Task: estimate the DFT (r2SCAN) result for Pd on W's site in amorphous W2N (mean over sites) (remark: not checked against measurements; a learned potential made the glass; sites were chosen for an easy hop of the host's atom).
Answer: solute–vacancy binding energy for an adjacent W vacancy (positive = attraction) 0.01 eV

Q: What does PBEsol on r2SCAN geometries give for Ru substituting for W in amorphous W₂N (average over sites) (remark: not checked against measurements; a learned potential made the glass; sites were chosen for an easy hop of the host's atom)?
A: The solute–vacancy binding energy for an adjacent W vacancy (positive = attraction) is 0.01 eV, the energy barrier for hopping into an adjacent W vacancy is 1.57 eV and the vacancy-hop activation energy relative to W self-diffusion (migration barrier difference minus binding energy) is -0.03 eV.